| Crystal | System | Method | Remark | Result |
|---|---|---|---|---|
| bare W(110) | reaction [C4H9S]* + Hf(OtBu)4 → OtBu* + [C4H9S]Hf(OtBu)3 (Hf(OtBu)4 = tetrakis(tert-butoxo)hafnium) at a full inhibitor layer of butanethiol (bound by BuSH → C4H9S* + ½ H2; 6.1 per nm²), less one molecule per cell,, 1.48 nm² cell | r2SCAN+rVV10 | not checked against measurements; from a constrained structure, not a true saddle; the reference layer relaxed to a lower form | energy of the transition state with respect to the separated reactants 7.83 eV; barrier height measured from the adsorbed state 8.77 eV |
| clean Cu(111) surface | reaction Ru(tmm)(CO)3 → Ru(tmm)(CO)2* + CO* (Ru(tmm)(CO)3 = tricarbonyl(trimethylenemethane)ruthenium) at a full inhibitor layer of isopropanol (bound by iPrOH → C3H7O* + ½ H2; 3.4 per nm²), supercell area of 1.48 nm² | rev-vdW-DF2//r2SCAN+rVV10 | not checked against measurements; the inhibitors move aside, over an unknown barrier; the top may be a constrained point on the way into the layer | energy of the transition state with respect to the separated reactants 1.05 eV; change in transition-state energy due to the inhibitor (inhibited − uninhibited, most favorable site on each) 1.10 eV |
| amorphous HfO₂ film surface with an areal OH density of 6.7/nm² | reaction Hf(NMe2)4 → HfC8H24N4(H)* (in which the surface's O-H bond parts, with what it took from the surface in brackets; Hf(NMe2)4 = tetrakis(dimethylamido)hafnium) at a full inhibitor layer of phenylphosphonic acid (bound by PhPO3H2 + OH* → PC6H5O3* + H* + H2O; 3.3 per nm²), supercell area of 1.19 nm² | HSE06-D3(BJ)//r2SCAN+rVV10 | not checked against measurements; one patch of a glass that a learned potential made | energy of the transition state with respect to the separated reactants 0.23 eV; barrier height measured from the adsorbed state 1.28 eV; energy change of reaction from isolated reactants to adsorbed products -0.44 eV |
| bare Ru(0001) | reaction C4H11O3Si* + H2O → Si(nBu)(OH)3 + OH* at a full inhibitor layer of butyltrihydroxysilane (bound by Si(nBu)(OH)3 → SiC4H11O3* + ½ H2; 5.1 per nm²), 1.57 nm² cell | rev-vdW-DF2//r2SCAN+rVV10 | r2SCAN+rVV10 missed its lab check on layers' densities and losses; a lower path may exist | energy of the transition state with respect to the separated reactants 0.65 eV |
| bare TiN(100) surface | reaction [C11H19O2]* + Mo(CO)6 → [C11H19O2]Mo(CO)5* + CO at a full inhibitor layer of 2,2,6,6-tetramethyl-3,5-heptanedione (enol) (bound by Hthd → C11H19O2* + ½ H2; 1.7 per nm²), less one molecule per cell,, supercell area of 1.78 nm² | rev-vdW-DF2//r2SCAN+rVV10 | not checked against measurements; a lower path may exist; from a constrained structure, not a true saddle; its electronic state is in doubt | energy of the transition state with respect to the separated reactants 2.76 eV; barrier height measured from the adsorbed state 3.83 eV |